Compound	Symmetry	Functional	Remark	Heat of formation [eV/atom]
Sb$_{8}$Te$_{9}$	R$\bar{3}$m	r2SCAN+D3(BJ)	doubtful: it includes the strain energy of another functional's geometry	-0.11
GaAl$_{5}$N$_{6}$	P$\bar{6}$m2	LDA	doubtful: it includes the strain energy of another functional's geometry	-1.48